amorphous oxide of In and Ga in the atomic ratio 1:5, In atom (neighbours O at 2.06, 2.08, 2.15, 2.18 and 2.23 Å; nearest metal Ga at 3.06 Å; 2.29 Å from the defect) at an O vacancy (charge +2; the missing O was bonded to 1 In and 2 Ga; nearest metals Ga at 2.1 Å, In at 2.3 Å, Ga at 3.1 Å, Ga at 3.5 Å and In at 3.6 Å) by DFT (r2SCAN) (remark: such values missed their lab check, which had only other elements; a learned potential made the glass) → quadrupole coupling C_Q of ¹¹⁵In 191 MHz, field-gradient asymmetry η 0.67